[r²SCAN] Cu2NiFeO4 (P2/m) (remark: the magnetic order is undecided): net moment = 0.00 μB/atom
[rev-vdW-DF2] SbICl2 (P21/m): energy of formation = -0.76 eV/atom
[r²SCAN+rVV10] Cs2TiI2Br4 (I4/mmm): energy of formation = -1.61 eV/atom
[r²SCAN+rVV10] Y(OH)Se·H2O (Pmm2): net moment = 0.00 μB/atom
[r²SCAN] GdB2C2 (P4/mbm): energy of formation = -0.51 eV/atom
[r²SCAN] CaZn5 intermetallic (P6/mmm): net moment = 0.00 μB/atom
[r²SCAN] VCr2Si (Fm-3m): bulk modulus = 188 GPa
[r²SCAN+U+V (U and V by linear response)] FeSc2CrN4 (iron scandium chromium nitride) (C2), element: Fe: largest moment of an atom by r2SCAN+U+V = 3.85 μB
[r²SCAN] PrMn2As3O12 (P3) (remark: 4f moments left out; the magnetic order is undecided): net moment = 0.11 μB/atom
[an optimally tuned hybrid with spin-orbit coupling] La2MgTiO6 (R-3): computed band gap = 5.44 eV
[HSE06] CsAg3HgTe3 (cesium silver mercury telluride) (Cmme): computed band gap = 0.32 eV
[HSEsol] TlAlSe2 (thallium aluminum selenide) (I-4m2): volume = 25.4 Å³/atom
[r²SCAN] Co3Cr3Se8 (cobalt chromium selenide) (R-3m): energy of formation = -0.59 eV/atom
[r²SCAN] ScMg5Au4 intermetallic (R-3m): energy of formation = -0.60 eV/atom
[r²SCAN+U+rVV10] FeHfCl6 (iron hafnium chloride) (P-31c) (remark: the magnetic order is undecided): net moment = 0.00 μB/atom
[r²SCAN+U] ferrotapiolite (FeTa2O6): energy of formation = -2.87 eV/atom